Computed values

When acid hydrolysis of the Si–O bond in the SiO$_{2}$ cluster model Si(OH)$_{3}$-OSiH$_{3}$ by aqueous H$_{3}$O⁺ (4 further explicit waters, etchant at 1 mol/L, associative path) is calculated with ωB97M-V/SMD//B3LYP-D4 (remark: this method missed its lab check; probably too high, as the hydronium must stay beside the bond), the gas-phase electronic energy component of the Gibbs free energy of activation at 25 °C is -22.2 kJ mol⁻¹, the continuum solvation contribution to ΔG‡ at 25 °C is 39.2 kJ mol⁻¹, the ΔZPE term of the free-energy barrier ΔG‡ at 25 °C is 5.8 kJ mol⁻¹, the thermal enthalpy correction to ΔG‡ (excluding ZPE) at 25 °C is -5.6 kJ mol⁻¹ and the activation entropy term −TΔS‡ at 25 °C is 65.9 kJ mol⁻¹.